First-principles data

[r²SCAN on r²SCAN+rVV10 geometries] unpassivated germanium (100) in the p(2×2) tilted-dimer structure, surface Ge atom (bonded to 3 Ge, and to N of the adsorbate; 0.5 Å below the adsorbate-free surface's top heavy atom; one of 2 alike) beside the adsorbed product of the step Hf(NMe2)4 → Hf(NMe2)3* + NMe2*, coverage 0.78 × 10¹⁴ cm⁻² (remark: the product may have lower forms): ground-state partial charge on Ge from Bader analysis = 0.52 e, net Bader charge of the core-ionized germanium atom, core-hole charge included = 0.27 e, full span of initial-state Ge 3d5/2 XPS shifts within the set of like atoms (highest − lowest) = 0.29 eV